## FeCo₃Ge (iron cobalt germanide) (Cmcm)
HSE06 hybrid DFT results
theoretical VBM–CBM gap: 0.0 eV

## Mg-In-Ga compound Mg₆InGa₅ (C2/m), neutral Ga vacancy (VGa) (site 3 of 3), supercell of 24 atoms
HSE12s results
electronic density of states near the Fermi level (within about 0.4 eV): 0.340 states/eV per atom